crystal & functional & shortest bond from adsorbate C to surface Cu [Å] & C-C bond length within the adsorbate [Å] & C-H bond length within the adsorbate [Å] \\
\hline
CH$_2$C on the (111) surface of copper & rev-vdW-DF2 & 1.94 & 1.35 & 1.10 \\